Formula	Space group	System	Functional	Remark	E_seg per B atom (bulk → relaxed cleavage surface, negative values weaken cohesion) [eV]	Relative change in relaxed cleavage energy compared with the pristine crystal [%]	Ideal work of separation to form two relaxed surfaces [J m⁻²]
TaN	P-6m2, #187	decohesion at a (10-10) layer of interstitial boron atoms, WC-type, B at 2.95 atoms/nm² (1 per 4 primitive cells of the plane), neutral cell, cleavage between planes 1.70 Å apart, N outermost on one fracture face and Ta on the other	r2SCAN+rVV10 on r2SCAN geometries	not checked against measurements; r2SCAN probably overstates the clean faces' magnetism; the clean faces are a reconstruction, which may need heat to form	-3.05	-29.2	3.49